{"compound": "In2PAs", "space_group": "P3m1", "method": "GFN1-xTB (tight binding)", "G_Hill [GPa]": 18.81, "polycrystalline Young's modulus (Hill) [GPa]": 51.13, "stiffness matrix element C11 [GPa]": 86.40, "stiffness matrix element C12 [GPa]": 50.67, "stiffness matrix element C13 [GPa]": 40.57, "stiffness matrix element C33 [GPa]": 109.5}
{"compound": "PdCs2C2", "space_group": "No. 164", "method": "GGA-PBE", "G_Hill [GPa]": 11.52, "polycrystalline Young's modulus (Hill) [GPa]": 30.40, "stiffness matrix element C11 [GPa]": 29.16, "stiffness matrix element C12 [GPa]": 15.14, "stiffness matrix element C13 [GPa]": 8.64}
{"compound": "Al2LuYO6", "space_group": "No. 146", "method": "MACE-MPA-0 (machine-learned potential)", "G_Hill [GPa]": 93.15, "polycrystalline Young's modulus (Hill) [GPa]": 229.5, "stiffness matrix element C11 [GPa]": 347.6, "stiffness matrix element C12 [GPa]": 162.4, "stiffness matrix element C13 [GPa]": 59.49, "stiffness matrix element C33 [GPa]": 163.5}
{"compound": "Sn4Li2HfCa", "space_group": "No. 123", "method": "rev-vdW-DF2", "G_Hill [GPa]": 22.20, "polycrystalline Young's modulus (Hill) [GPa]": 57.58, "stiffness matrix element C11 [GPa]": 70.52, "stiffness matrix element C12 [GPa]": 34.87, "stiffness matrix element C13 [GPa]": 31.38, "stiffness matrix element C33 [GPa]": 90.82}
{"compound": "HgCdSSe", "space_group": "No. 156", "method": "MACE-MPA-0 (machine-learned potential)", "G_Hill [GPa]": 13.75, "polycrystalline Young's modulus (Hill) [GPa]": 37.30, "stiffness matrix element C11 [GPa]": 60.85, "stiffness matrix element C12 [GPa]": 35.40, "stiffness matrix element C13 [GPa]": 29.96, "stiffness matrix element C33 [GPa]": 79.28}
{"compound": "YCoCu", "space_group": "Imma", "method": "MACE-MPA-0 (machine-learned potential)", "G_Hill [GPa]": 33.40, "polycrystalline Young's modulus (Hill) [GPa]": 90.26, "ν_VRH": 0.351, "polycrystalline longitudinal sound velocity [km s⁻¹]": 4.443, "isotropic aggregate VS [km s⁻¹]": 2.128, "Debye temperature from elastic wave velocities [K]": 283.6}
{"compound": "Sn5Ge5Si2", "space_group": "No. 8", "method": "GFN1-xTB (tight binding)", "G_Hill [GPa]": 23.62, "polycrystalline Young's modulus (Hill) [GPa]": 63.26}
{"compound": "GaLu3O6", "space_group": "No. 146", "method": "MACE-MPA-0+D3(BJ) (machine-learned potential)", "G_Hill [GPa]": 69.82, "polycrystalline Young's modulus (Hill) [GPa]": 183.3, "stiffness matrix element C11 [GPa]": 289.5, "stiffness matrix element C12 [GPa]": 148.3, "stiffness matrix element C13 [GPa]": 105.6, "stiffness matrix element C33 [GPa]": 205.2}